formula & space group & system & method & remark & result \\
\hline
β-Ga2O3 & C2/m & Ca on Ga's site next to interstitial H & DFT-HSE06 & - & binding energy (positive if they attract) (Fermi level at the host's own trapped hole's level) 0.31 eV; binding energy (positive if they attract) (Fermi level at mid-gap) 0.81 eV; binding energy (positive if they attract) (Fermi level at the conduction band's bottom) 0.81 eV; binding energy (positive if they attract) (between neutral defects) 4.23 eV \\
GaN & - & pair made of C substituting for Ga and interstitial F & DFT-r2SCAN & C_Ga–F_i can rearrange into a lower defect & transition level above valence band (+1/0) 0.40 eV \\
BaV8O21 & P-1 & self-trapped hole & DFT-r2SCAN & - & trapping energy 0.56 eV; level above valence band 1.44 eV; distortion energy 0.88 eV \\
L12 Mg3In & Pm-3m & (111) surface, ending in Mg3In over Mg3In & DFT-r2SCAN & - & surface energy 0.55 J/m² \\